First-principles data

With HSE06 (partly with r2SCAN force constants) + T-matrix and Boltzmann transport, we obtain for the O vacancy in ZnInGaO₄ (IGZO) in R3m (ordered structure, O site coordinated by 1 Zn and 3 In, +2 charge state, electron-phonon scattering neglected, defect concentration 1×10²⁰ cm⁻³, directionally averaged) (remark: the same calculation in r2SCAN missed its lab check on dopants that give free carriers; the defect's scattering is probably a little low; the real, disordered material conducts heat much less well; a lower structure may have been missed; this charge state may not be the stable one) a LTC at 300 K with a 20 nm boundary MFP of 5.13 W/(m K), a LTC at 300 K with a 100 nm boundary MFP of 8.64 W/(m K) and a LTC at 300 K with a 1000 nm boundary MFP of 14.3 W/(m K).

With r2SCAN+rVV10, we obtain for one Cu atom on free-standing monolayer 1H-WS2 with O in place of one S of the upper face (where it lands from below) (remark: this method missed its lab check) a signed height from the midplane of the layer, positive above of -2.85 Å.

Calculations on δ-Al₃Pd₂ (DFT-r2SCAN optimised crystal structure) with HSE06 + Boltzmann transport with a constant relaxation time (remark: the same calculation in r2SCAN missed its lab check on Hall coefficients for a constant mean free path) yield a low-field ordinary Hall constant at 295 K for a field applied along the a direction (positive if hole-like) of 2.65 ×10⁻¹⁰ m³/C, a 295 K low-field ordinary Hall coefficient (B along c, electrons negative, holes positive) of 3.74 ×10⁻¹⁰ m³/C and an ordinary Hall effect (OHE) coefficient averaged over orientations at 295 K (weak field, negative for electrons) of 3.02 ×10⁻¹⁰ m³/C.

With PBE0-D3(BJ)//ωB97X-D3(BJ), we obtain for the gas-phase dissociative electron attachment e⁻ + InMe2(SH) → InMe2⁻ + SH (remark: not checked against measurements) a thermochemical threshold at 0 K of 2.21 eV.

Calculations on the aqueous oxidation of the Si-Si bond of SiH2(OH)-SiH2PH2 (a cluster model of phosphorus-doped silicon) by HO2⁻ (multistep oxidation in 1 M etchant with 3 extra explicit solvent waters) with r2SCAN-D4/SMD//B3LYP-D4 (remark: this method missed its lab check) yield a Gibbs energy of activation at 25 °C taken as the largest increase from the reactants or any preceding minimum of 37.0 kJ/mol and a log10 of the Eyring rate constant per bond (s⁻¹) at 25 °C and 1 M etchant of 6.3.

With r2SCAN-D4//ωB97X-D3(BJ), we obtain for the gas-phase protolysis Rh(cod)Cp + HI → Rh(cod)I + CpH (cod: 1,5-cyclooctadiene) (remark: the same calculation in ωB97M-V missed its lab check on activation energies; the saddle lies below the separated products) an enthalpic barrier at 298 K from infinitely separated reactants along the singlet reaction path of 24.8 kJ/mol.

Calculations on the cleavage of the Ge–Ge bond in the Ge cluster model GeHF₂-GeH₃ by aqueous HF₂⁻ (explicit solvation by 3 further H2O, 1 mol dm⁻³ etchant, by an associative mechanism) with r2SCAN-D4/SMD//B3LYP-D4 (remark: this method missed its lab check; the change with temperature is unreliable; B3LYP-D4 and ωB97M-V disagree, so the saddle may be misplaced; ωB97M-V's barriers for Ge and SiGe are far above those from measured etch rates) yield a log10 of the Eyring rate constant per bond (s⁻¹) at 80 °C and 1 M etchant of -5.7.

Calculations on the B–F bond-breaking reaction between [B(OH)F₂-F]⁻ and OH⁻ in aqueous medium (dissociative mechanism, 3 additional explicit waters, etchant concentration 1 mol/L) with ωB97M-V/C-PCM//B3LYP-D4 (remark: this method missed its lab check; the change with temperature is unreliable; continuum solvation is poor at so high a charge) yield a log10 of the Eyring rate constant per bond (s⁻¹) at 80 °C and 1 M etchant of -1.7.

With B2GP-PLYP-D3(BJ)//ωB97X-D3(BJ), we obtain for gaseous CrOF3 (name: trifluorooxochromium) (remark: not checked against measurements; the double hybrid and the other functionals disagree; spin-contaminated; an electronic state is unsure) an anion vertical detachment energy of 5.72 eV.

Calculations on Si–N bond scission by N(CH₃)₄⁺/OH⁻ in water for the Si(NH₂)₃-NH₂ cluster model of silicon nitride (associative route in 1 M pre-associated etchant with 3 extra explicit solvent waters) with PBE0-D3(BJ)/SMD//B3LYP-D4 (remark: this method missed its lab check; the change with temperature is unreliable; ωB97M-V's Si-N barriers are far below those from measured etch rates) yield a lg(k/s⁻¹) per bond from Eyring theory at 80 °C and c(preassociated etchant) = 1 mol/L of 1.3.

Calculations on the initial uptake of HfCl4 after the inhibitor (dimethylamino)trimethylsilane (100 Pa; a full layer wherever it stays) on bare Pt(111) vs. a-SiO₂ (4.1 OH/nm²) (p_precursor = 10 Pa) with transition-state theory on rev-vdW-DF2//r2SCAN+rVV10 (no better than guessing on published processes) (remark: this method missed its lab check on sticking probabilities; first steps on ideal surfaces, not a film's selectivity; one patch of a glass that a learned potential made; the limits are for a further step that takes 1 s or no time; the slab has a lower form; this approach missed its lab check on selectivity; uptake on Pt(111) is rough; uptake on SiO2 may be too high) yield a lower limit of the common logarithm of the Pt(111)-to-SiO₂ uptake-rate ratio at 150 °C of 8.8, a lower limit of the common logarithm of the Pt(111)-to-SiO₂ uptake-rate ratio at 250 °C of 5.0, an upper bound for the uptake rate on Pt(111) relative to that on SiO₂, as log10, at 150 °C of 11.2 and an upper bound for the uptake rate on Pt(111) relative to that on SiO₂, as log10, at 250 °C of 9.1.

With ωB97M-V//ωB97X-D3(BJ), we obtain for the gas-phase dissociation ZnMe(iPr) → ZnMe + iPr (remark: not checked against measurements) a 0 K bond dissociation energy of 2.65 eV.

Calculations on polar orthorhombic (Pca21) ZrO₂ with Ge on 6.25% of the cation sites (cell relaxed to zero stress, single Zr₃₀Ge₂O₆₄ SQS, all units switched together via the tetragonal structure) with r2SCAN+rVV10 yield a volume per cation site at the transition state of 33.97 Å^3 and a theoretical energy gap (at the transition state) of 4.4 eV.

Calculations on the reactant complex of the gas-phase insertion SiH2I2 + SiH2 → SiH3SiHI2 (singlet) with ωB97M-V//ωB97X-D3(BJ) (remark: not checked against measurements) yield an enthalpy minus the summed enthalpies of the isolated reactants, all at 298 K of -46.0 kJ/mol.

Calculations on the band of the bend of NH bonded to Mo and N (mixed with the rock of NH2 bonded to N; the higher in wavenumber of 2 such; one mode per cell) at the reacting site after the step N-MoF5* + N2H4 → N-MoF4(NHNH2)* + HF (earlier: MoF6 binds at N-H and loses F as HF; one surface proton had also moved) on β-Si₃N₄(0001) (NH₂: 6.0 nm⁻², NH: 6.0 nm⁻²) (computational cell 1.5 nm² in area) with rev-vdW-DF2 (remark: such values missed their lab check in r2SCAN+rVV10; the product may have lower forms) yield a wave number (harmonic) of 1432 cm-1.

With HSE06 hybrid DFT, we obtain for wurtzite AlN with Ga on 4.17% of the cation sites and Y on 4.17% of the cation sites (stress-free, one quasi-random Al44Ga2Y2N48 cell, single domain) (remark: not checked against measurements) a stress-form piezoelectric constant (e33) of 1.57 C/m2, a stress-form piezoelectric constant (e31) of -0.62 C/m2, a stress-form piezoelectric constant (e15) of -0.35 C/m2 and an effective piezoelectric stress coefficient e31,f of a clamped film of -1.12 C/m2.

With PBE0-D3(BJ)//ωB97X-D3(BJ), we obtain for the gas-phase dissociative ionization e⁻ + InCl2(OCH2CF3) → InCl(OCH2CF3)⁺ + Cl + 2 e⁻ (remark: not checked against measurements) a thermochemical threshold at 0 K of 11.39 eV.

Calculations on thermal ALD of CoAl on Al/Co-terminated CoAl(110) from Co(Me-amd)2, then Al(N(CH3)2)3, then H2 (doses: 10 Pa for 2 s then 100 Pa for 10 s then 100 Pa for 10 s, with 5 s purges, Me-amd: N,N'-dimethylacetamidinate) with a mean-field microkinetic model on RPBE//rev-vdW-DF2 (worse than guessing on published processes) (remark: this model missed its lab check; the model has no sink for the precursor's carbon, so any that stays limits growth; no growth of CoAl, with solid AlN favoured; that may be false, as this functional puts deposition too far uphill) yield a net GPC (Al, 200 °C) of 0.00 atoms/nm², a net GPC (Co, 200 °C) of 0.00 atoms/nm², a net GPC (Al, 300 °C) of 0.00 atoms/nm² and a net GPC (Co, 300 °C) of 0.00 atoms/nm².

With RPBE on r2SCAN geometries, we obtain for Rh substituted at the W position in non-crystalline W₂N (averaged over the different sites) (remark: not checked against measurements; a learned potential made the glass; sites were chosen for an easy hop of the host's atom) an impurity–vacancy binding energy with a neighboring V_W (positive values mean attraction) of 0.06 eV, an Em into a neighbouring V_W of 1.54 eV and a ΔEa vs W self-diffusion, vacancy hop (barrier difference − binding) of -0.11 eV.

With r2SCAN+rVV10, we obtain for HfO₂ in the polar orthorhombic Pca2_1 phase (in-plane lattice fixed to the polar phase's (001) plane at 0% biaxial strain, most stable orientation of this phase) a mean Bader charge on Hf atoms of 2.73 e and a mean Bader charge on O atoms of -1.37 e.

Calculations on anatase TiO2 with 1 Y for Ti and 1 F for O in 8 formula units (lowest arrangement found, stress-free, space group Cm, the ideal anatase cell's axes a ≤ b) with r2SCAN+rVV10 (remark: not checked against measurements; functionals give different space groups; from finite fields, so perhaps 2-3% low) yield an a-axis high-frequency permittivity ε∞ of 5.19, a bb component of the electronic dielectric tensor of 5.61 and an optical permittivity ε∞ along c of 5.18.

Calculations on the H elimination step Mo(N(CH₃)₂)4(ad) → Mo(CH₃NCH₂)(N(CH₃)₂)3(ad) + H(ad) on Si-modified Mo(110) (14.3 Si adatoms/nm²) (slab area 1.75 × 10⁻¹⁴ cm² per cell) with harmonic transition-state theory on r2SCAN+rVV10//rev-vdW-DF2 (remark: the same calculation in rev-vdW-DF2 missed its lab check on clean surfaces' barriers; includes a transfer of charge that depends on the cell, and is probably overstated) yield a base-10 logarithm of the forward reaction rate constant in s⁻¹ at 200 °C of 5.4, a base-10 logarithm of the forward reaction rate constant in s⁻¹ at 300 °C of 6.6 and a base-10 logarithm of the forward reaction rate constant in s⁻¹ at 400 °C of 7.4.

With DFT (PBEsol), we obtain for a Ni(Pt) center in PtSi (platinum monosilicide) in Pnma (remark: not checked against measurements; the crystal distorts easily, so it may depend on the cell) a formation energy relative to the most stable Ni site in the extreme Pt-rich limit, where a native defect has zero formation energy of 0.00 eV, a formation energy relative to the most stable Ni site in the extreme Si-rich limit, where a native defect has zero formation energy of 0.00 eV and a relative formation energy of Ni (most stable site = 0) at chemical potentials midway between the two limits of 0.00 eV.

Calculations on the gas-phase dissociative electron attachment e⁻ + VCl3(SMe) → VCl2(SMe)⁻ + Cl with B2GP-PLYP-D3(BJ)//ωB97X-D3(BJ) (remark: not checked against measurements) yield a thermochemical threshold at 0 K of 1.29 eV.